DFT results

With DFT-HSE06, we obtain for substitutional N on the C site with added H near the SiO<sub>2</sub>/4H-SiC{0001} interface (interface 1 (SiO<sub>2</sub> on the silicon face, (0001), of 4H-SiC), 3.9 Å into the 4H-SiC) (remark: one site in one model; the passivant doesn't stay bonded at the defect; its depth differs with its charge; this method missed its lab check) a thermodynamic charge-state transition energy (+2/0) measured from the valence band top of 4H-SiC of 1.14 eV.